GaBiO2S [P4mm, tetragonal] / MS1 / electron effective mass m* 0.32 m_e
GeTeF6 [R-3, rhombohedral] / DFT-PBEsol / electron effective mass m* 0.32 m_e
MgLi2I4 [Cmmm, orthorhombic] / PBEsol+D3(BJ) / electron effective mass m* 0.46 m_e
Mg3Zn5S6Te2 [P3m1] / r2SCAN+rVV10+SOC / electron effective mass m* 0.23 m_e
C4H4N8 [P2_1/c, monoclinic], at 2 GPa / PBEsol+D3(BJ) / electron effective mass m* 1.47 m_e
C24H16S2 [P2_1/c, monoclinic], at 1.5 GPa / HSE06+D3 / electron effective mass m* 1.94 m_e
RbBr [R3m] / HISS / electron effective mass m* 0.39 m_e
BiSrCs [P4/nmm, tetragonal], at 3 GPa / DFT-r2SCAN / electron effective mass m* 0.20 m_e
HgRb2Se2 [C2/m, monoclinic] / DFT-HSE06 / electron effective mass m* 0.35 m_e
Cs3K2AuBi2 [R-3m] / DFT-PBEsol / electron effective mass m* 0.15 m_e
Ag3AsO3 [R3c, rhombohedral], +1.5% biaxial strain in the (0001) plane / DFT-r2SCAN / electron effective mass m* 1.14 m_e
BaCrO4 [I41/a] / TM / electron effective mass m* 3.70 m_e
LaMg2SbO6 [R3, rhombohedral] / WC / electron effective mass m* 0.44 m_e
CdI3 [C2, monoclinic], +2.4% biaxial strain in the (100) plane / DFT-PBEsol (remark: doubtful) / electron effective mass m* 0.69 m_e
C16H24B2P2 [P-1, triclinic] / HISS / electron effective mass m* 1.98 m_e
InCs2Cl5 [P4/mmm, tetragonal], -1% uniaxial strain along [100] / DFT-HSE06 / electron effective mass m* 0.61 m_e
C5H6N2S5 [P-1, triclinic] / HSE06+D3 (remark: doubtful) / electron effective mass m* 1.35 m_e
In7As4Sb3 [R3, rhombohedral] / DFT-HSE06 / electron effective mass m* 0.02 m_e
r-BN [R3m, rhombohedral], +3% shear strain between [1-100] and [11-20] / GFN1-xTB (tight binding) (remark: doubtful) / electron effective mass m* 1.09 m_e
alpha-Mg2C3 / mTASK / electron effective mass m* 0.47 m_e
KO [Cmce, orthorhombic], -1.5% uniaxial strain along [100] / DFT (LDA) / electron effective mass m* 0.94 m_e
Al8GaInAs4P6 [Pm, monoclinic], +1.5% biaxial strain in the (001) plane / DFT-PBEsol (remark: doubtful) / electron effective mass m* 0.33 m_e
Li2CaPbCl6 [R3], -3% uniaxial strain along [0001] / r2SCAN-L / electron effective mass m* 1.16 m_e
Li2GeS3 [Imm2, orthorhombic] / DFT-PBEsol / electron effective mass m* 0.42 m_e
ZrS2, free-standing 2D crystal, on the lattice of SnS2 / MS2 / electron effective mass m* 0.51 m_e
Ge2TeS3 [C2, monoclinic], -0.5% uniaxial strain along [010] / WC / electron effective mass m* 0.79 m_e
SnCaCl4 [C2/m, monoclinic] / r2SCAN+rVV10 / electron effective mass m* 0.86 m_e
hexagonal La2O3 / r2SCAN+SOC / electron effective mass m* 1.33 m_e
Hg3SnS4 [P-43m, cubic] / DFT-r2SCAN / electron effective mass m* 0.30 m_e
scheelite WSrO4 [I4_1/a, tetragonal], +3% shear strain between [001] and [100] / vdW-DF / electron effective mass m* 2.55 m_e
Zn5Cd3S6Te2 [P3m1, trigonal] / DFT-r2SCAN / electron effective mass m* 0.16 m_e
ZnSrF4 [Cmcm, orthorhombic] / DFT-r2SCAN / electron effective mass m* 0.53 m_e